Computed values

* FeSeS in Pmn21, no. 31, shear strain of +1.5% between the [010] and [001] directions: hybrid DFT (HSE06) calculated minimum vertical band gap 2.502 eV
* YbRu2Si2 in I4/mmm, no. 139: hybrid DFT (HSE06) calculated electronic band gap 0.00 eV
* Nb2Pd3 in Immm, no. 71, ε_[010] = +3%, uniaxial: DFT (r2SCAN) cell volume per atom 16.0 Å^3/atom
* Sc2NiSb in Amm2, no. 38, in the Sc2NiAs lattice: hybrid DFT (HSE06) D(E) averaged from about 0.2 eV below to about 0.2 eV above EF 0.377 states/eV per atom, mean magnitude of the group velocity on the Fermi surface 4.309 10⁵ m/s
* Cd2ZnS2Te in Imm2, no. 44: DFT (r2SCAN) cell volume per atom 26.3 Å^3/atom
* SnCN2 in P63/mmc: DFT-PBEsol (remark: without LO-TO splitting) highest optical phonon frequency at Γ 2129 cm⁻¹
* ordered Ga0.5Al0.5N in R-3m, no. 166, ε_[0001] = +2.25%, uniaxial: SCAN+rVV10 cell volume per atom 8.9 Å^3/atom
* Al6BSb7 in R3m: DFT (r2SCAN) calculated density 4.352 g cm⁻³, avg. NN distance rNN 2.588 Å, unit cell dimension a 4.283 Å, c 73.83 Å, average distance from the Sb site to the atoms in its nearest-neighbour shell 2.627 Å